First-principles data

At the HSE06 level, the Hᵢ–La(Zr) complex in monoclinic zirconium oxide (charge -1, spin 1/2, about C1 symmetry, nucleus: Zr with 7 O at 2.09 to 2.27 Å, 3.32 Å from the atom with the most spin) (remark: not checked against measurements; this charge is never the stable one; the sign means little, as η is near 1) shows a quadrupole coupling eQVzz/h of ⁹¹Zr of -18.6 MHz and a field-gradient asymmetry η of 0.92. According to r2SCAN on HSE06 geometries, the Au(Hf) defect in hafnium zirconate (space group Pc) (polar orthorhombic phase, Hf and Zr in alternate (001) planes, charge 0, spin 1/2, about C1 symmetry, nucleus: Zr with 7 O at 2.02 to 2.26 Å, 2.13 Å from the atom with the most spin) (remark: not checked against measurements) has a quadrupole coupling eQVzz/h of ⁹¹Zr of -31.7 MHz.